crystal, system, theory, remark, log10 of the forward rate constant in s⁻¹ (200 °C), log10 of the forward rate constant in s⁻¹ (300 °C), log10 of the forward rate constant in s⁻¹ (400 °C), "log10 of the backward rate constant in s⁻¹ (300 °C, per site at unit coverages)"
C6* chain scission to CCCC* and C2* on Rh(111), chain-C6: a chain of bare carbon atoms, harmonic transition-state theory on rev-vdW-DF2, this method missed its lab check on barriers, -4.5, -1.6, 0.5, 1.7
the reaction CH3CCHC* → CH2CCHC* + H* on Ru(10-11), -, harmonic transition-state theory on rev-vdW-DF2, this method missed its lab check on barriers, 9.4, 9.9, 10.4, 7.0
the reaction SiH2F* → SiHF* + H* on Mo(111), -, harmonic transition-state theory on rev-vdW-DF2, this method missed its lab check on barriers, 10.5, 11.0, 11.3, 9.0